Calculated properties

Li2Cd3GeTe3SeS2 in P1; r2SCAN+rVV10; net magnetic moment μ 0.00 μB/atom